At the GGA-PBEsol level, W substituting for Ce in ceria (CeO2) (Fm-3m) (1 in 16) shows a substitution energy E_sub of 6.2 eV.
At the GGA-PBEsol level, a carbon atom occupying a nitrogen lattice site in Zr3AlN2 (P63/mmc, No. 194) (on 1 of 12 sublattice sites) shows a substitution energy E_sub of 1.8 eV.
At the HSE level, an indium atom occupying a germanium lattice site in γ-Mg2GeO4 (on 1 of 8 sublattice sites) (remark: doubtful: it includes the strain energy of another functional's geometry) shows a substitution energy E_sub of 4.3 eV.
At the HSE level, a germanium atom occupying a tin lattice site in AuAgSn4 (C2/m, No. 12) (on 1 of 16 sublattice sites) shows a substitution energy E_sub of 0.4 eV.
According to PET-OMat-S (machine-learned potential), an aluminum atom occupying a magnesium lattice site in Ca5Mg (P-6m2, No. 187) (on 1 of 4 sublattice sites) has a substitution energy E_sub of -0.3 eV.
At the r2SCAN+SOC level, a zinc atom occupying a boron lattice site (next to 3 As and 1 P) in B4NP2As (Cm, No. 8) (on 1 of 16 sublattice sites) shows a substitution energy E_sub of 2.4 eV.
At the GGA-PBEsol level, a gallium atom occupying a boron lattice site in Tl3BO3 (P63/m, No. 176) (on 1 of 4 sublattice sites) shows a substitution energy E_sub of 2.7 eV.
According to GGA-PBEsol, Ge substituting for As (site 2 of 2) in In7P3As4 (R3) (1 in 8) (remark: doubtful) has a substitution energy E_sub of 1.2 eV.
According to optB88-vdW, Pb substituting for Ta in Ba2LaTaO6 (C2/m) (1 in 4) (remark: doubtful: it includes the strain energy of another functional's geometry) has a substitution energy E_sub of 10.1 eV.
According to rev-vdW-DF2, a molybdenum atom occupying a titanium lattice site in TiNb2Cu (P4mm, No. 99) (on 1 of 8 sublattice sites) (remark: doubtful: it includes the strain energy of another functional's geometry) has a substitution energy E_sub of 0.4 eV.
At the rev-vdW-DF2 level, a selenium atom occupying an oxygen lattice site in cinnabar-type HgO (on 1 of 12 sublattice sites) shows a substitution energy E_sub of 1.1 eV.
According to vdW-DF-C09, a bismuth atom occupying a selenium lattice site (site 4 of 4) in In3Ga5Se4S4 (P3m1, No. 156) (on 1 of 12 sublattice sites) (remark: doubtful: it includes the strain energy of another functional's geometry) has a substitution energy E_sub of 2.3 eV.